DFT results

At the WC level, tetragonal Ti₂Si (I4/mcm) (remark: doubtful: it includes the strain energy of another functional's geometry) shows a relative energy E_rel (reference: P6̄2m structure) of 0.56 meV/atom.